Simulation summary

An O atom (in C5CrO5; bonded to C, and to Hf of the surface; one of 2 alike) of the adsorbed product of the step Cr(CO)6 → Cr(CO)5* + CO on surface-hydroxylated m-HfO₂(1̄11) (2.3 OH_t and 2.3 OH_br per nm²) (coverage 0.76 per nm²) was studied in r2SCAN on r2SCAN+rVV10 geometries (remark: the product may have lower forms; less sure, as electrons probably drifted into a level that the hole pulls down), where its O Bader charge (core-hole state, incl. hole charge) equals -0.74 e and its Bader electrons gained by the adsorbate upon core-hole creation (overestimates the charge transfer) equals 0.15. A surface O atom (bonded to H and Si, and to Al of the adsorbate; level with the adsorbate-free surface's top heavy atom) beside intact adsorbed AlEt3 on dehydrated amorphous SiO₂ with strained, exposed Si sites and 1.4 free OH/nm² (coverage 0.69 per nm²) was studied in r2SCAN on r2SCAN+rVV10 geometries (remark: one small patch, and a learned potential made the glass; the surface is metastable, as it has a lower form; at best metastable, as a reacted form is lower), where its initial-state Bader charge of O (no core hole) equals -1.50 e and its O Bader charge (core-hole state, incl. hole charge) equals -1.06 e. The complex formed by a substitutional Sc impurity at the Zr site and a vacant O site (Sc_{Zr}–Va_{O}) in monoclinic ZrO₂ (P2₁/c, no. 14) (charge -1, on the O site with 4 Zr at 2.15 to 2.27 Å) was studied in r2SCAN (remark: the vacancy's electrons may be shared out unevenly), where its Bader charge on a single O atom at 4.2 Å from the defect centre equals -1.30 e. Within r2SCAN, Cl on O's site next to Y on Al's site in α-Al2O3 (R-3c) (charge +1) is found to have a Bader charge on a single O atom at 4.0 Å from the defect centre of -1.67 e, a Bader charge on a single O atom at 4.9 Å from the defect centre of -1.67 e and a Bader charge on a single O atom at 5.4 Å from the defect centre of -1.68 e. Within r2SCAN on r2SCAN+rVV10 geometries, a surface O atom (bonded to H and 3 La, and to Al of the adsorbate; 0.1 Å above the adsorbate-free surface's top heavy atom) beside the adsorbed product of the step O-H* + O-AlMeCl* → (O)2AlCl* + CH4 (earlier: AlMe2Cl monomer binds at O-H and loses Me as CH4) on hydroxylated (0001) surface of hexagonal La₂O₃ with 10.0 OH groups per nm² (coverage 0.83 per nm²) (remark: one of several forms of this termination; the surface is metastable, as it has a lower form; the product may have lower forms) is found to have an initial-state Bader charge of O (no core hole) of -1.44 e. Within r2SCAN, the complex formed by a substitutional Ti impurity at the Hf site and a substitutional Y impurity at the Hf site (Ti_{Hf}–Y_{Hf}) in ordered Hf₀.₅Zr₀.₅O₂ (Pc, no. 7) (polar orthorhombic phase, Hf and Zr in alternate (001) planes, charge -1, atom: O with 1 Ti at 1.82 Å, 1 Zr at 2.24 Å and 1 Y at 2.34 Å, 1.8 Å from the defect) is found to have a ground-state partial charge on oxygen from Bader analysis of -1.23 e and a change in O Bader charge relative to the perfect crystal of 0.09 e. An O atom (in O2Ru; bonded to Ru, and to Si of the surface) of reacted RuO4 (split into ClO2Ru (with Cl from the slab, on Si) and 2 × O (on Si)) on Cl/Si(111) (1 ML, one Cl on each top Si) (coverage 0.87 per nm²) was studied in r2SCAN on r2SCAN+rVV10 geometries (remark: other products may be lower), where its initial-state Bader charge of O (no core hole) equals -1.32 e. Within r2SCAN, a substitutional Ca impurity at the Y site (Ca_{Y}) in cubic Y₂O₃ (charge -1, on the Y site with 6 O at 2.28 Å) is found to have an average Bader charge of 6 O atoms 2.4 Å from the defect center of -1.46 e, an average Bader charge of 6 Y atoms 3.5 Å from the defect center of 2.19 e and an average Bader charge of 3 Y atoms 4.0 Å from the defect center of 2.19 e.